{"compound": "gaseous MoOCl4", "system": "name: tetrachlorooxomolybdenum", "method": "ωB97M-V//ωB97X-D3(BJ)", "remark": "not checked against measurements", "vertical ionization energy [eV]": 11.12, "adiabatic ionization potential [eV]": 10.19, "vertical electron affinity (VEA) [eV]": 4.35, "EA_ad [eV]": 4.64, "VDE of the anion [eV]": 4.80}
{"compound": "gaseous La(OH)2", "system": "name: dihydroxolanthanum", "method": "CCSD(T)//ωB97X-D3(BJ)", "remark": "not checked against measurements", "vertical ionization energy [eV]": 5.10, "adiabatic ionization potential [eV]": 4.97, "vertical electron affinity (VEA) [eV]": 0.76, "EA_ad [eV]": 0.76, "VDE of the anion [eV]": 0.81}
{"compound": "gaseous Co(OMe)2", "system": "name: dimethoxocobalt", "method": "B2GP-PLYP-D3(BJ)//ωB97X-D3(BJ)", "remark": "not checked against measurements", "vertical ionization energy [eV]": 8.87, "adiabatic ionization potential [eV]": 8.45}
{"compound": "gaseous PH2(vinyl)", "system": "name: vinylphosphine", "method": "B2GP-PLYP-D3(BJ)//ωB97X-D3(BJ)", "remark": "not checked against measurements", "vertical ionization energy [eV]": 9.69, "adiabatic ionization potential [eV]": 8.61}
{"compound": "gaseous GaCl3(NMe3)", "system": "name: trichloro(trimethylamine)gallium", "method": "ωB97M-V//ωB97X-D3(BJ)", "remark": "not checked against measurements", "vertical ionization energy [eV]": 10.85, "adiabatic ionisation potential (AIP) for forming the cation as weakly bound fragments [eV]": 9.09, "EA_ad [eV]": 0.51, "VDE of the anion [eV]": 2.13}
{"compound": "gaseous AlCl3(NMe3)", "system": "name: trichloro(trimethylamine)aluminium", "method": "B2GP-PLYP-D3(BJ)//ωB97X-D3(BJ)", "remark": "not checked against measurements", "vertical ionization energy [eV]": 10.61, "adiabatic ionisation potential (AIP) for forming the cation as weakly bound fragments [eV]": 9.34, "adiabatic electron affinity for forming the anion as weakly bound fragments [eV]": 0.25, "anion VDE (anion is a weakly bound complex of fragments) [eV]": 4.00}
{"compound": "gaseous Rh(CO)(NO)", "system": "name: carbonyl(nitrosyl)rhodium", "method": "r2SCAN-D4//ωB97X-D3(BJ)", "remark": "not checked against measurements", "vertical ionization energy [eV]": 8.69, "vertical electron affinity (VEA) [eV]": 0.84, "VDE of the anion [eV]": 1.58}
{"compound": "gaseous ScMe3", "system": "name: trimethylscandium", "method": "r2SCAN-D4//ωB97X-D3(BJ)", "remark": "not checked against measurements", "vertical ionization energy [eV]": 8.32, "adiabatic ionization potential [eV]": 7.83, "vertical electron affinity (VEA) [eV]": 0.56, "EA_ad [eV]": 0.75, "VDE of the anion [eV]": 0.81}
{"compound": "gaseous NbO", "system": "name: niobium monoxide", "method": "CCSD(T)//ωB97X-D3(BJ)", "remark": "not checked against measurements", "vertical ionization energy [eV]": 7.18, "vertical electron affinity (VEA) [eV]": 1.22, "EA_ad [eV]": 1.26, "VDE of the anion [eV]": 1.26}
{"compound": "gaseous ScHEt2", "system": "name: diethylhydridoscandium", "method": "r2SCAN-D4//ωB97X-D3(BJ)", "remark": "not checked against measurements", "vertical ionization energy [eV]": 7.96, "adiabatic ionization potential [eV]": 7.32, "AEA (anion rearranges) [eV]": 0.48, "VDE of the rearranged anion [eV]": 0.86}
{"compound": "gaseous SnCl2(OiPr)", "system": "name: dichloro(isopropoxo)tin", "method": "PBE0-D3(BJ)//ωB97X-D3(BJ)", "remark": "not checked against measurements", "vertical ionization energy [eV]": 8.93, "vertical electron affinity (VEA) [eV]": 2.83, "EA_ad [eV]": 3.70, "VDE of the anion [eV]": 4.27}
{"compound": "gaseous PH3", "system": "name: phosphine", "method": "PBE0-D3(BJ)//ωB97X-D3(BJ)", "vertical ionization energy [eV]": 10.45}
{"compound": "gaseous Zn(dmae)", "system": "name: (2-dimethylaminoethoxo)zinc", "method": "ωB97M-V//ωB97X-D3(BJ)", "remark": "not checked against measurements", "vertical ionization energy [eV]": 6.93, "vertical electron affinity (VEA) [eV]": 0.68, "AEA (anion rearranges) [eV]": 1.27, "VDE of the rearranged anion [eV]": 2.11}
{"compound": "gaseous Si(O)H2", "system": "name: dihydridooxosilicon", "method": "r2SCAN-D4//ωB97X-D3(BJ)", "remark": "this method's mean absolute error is over its lab check's limit", "vertical ionization energy [eV]": 10.70}
{"compound": "gaseous VF3", "system": "name: vanadium trifluoride", "method": "r2SCAN-D4//ωB97X-D3(BJ)", "remark": "not checked against measurements", "vertical ionization energy [eV]": 10.02, "adiabatic ionization potential [eV]": 9.64, "vertical electron affinity (VEA) [eV]": 1.18, "EA_ad [eV]": 1.52, "VDE of the anion [eV]": 2.15}
{"compound": "gaseous InMe(SH)", "system": "name: methyl(sulfanyl)indium", "method": "r2SCAN-D4//ωB97X-D3(BJ)", "remark": "not checked against measurements", "vertical ionization energy [eV]": 7.51, "adiabatic ionization potential [eV]": 6.62, "vertical electron affinity (VEA) [eV]": 1.30, "EA_ad [eV]": 1.81, "VDE of the anion [eV]": 2.00}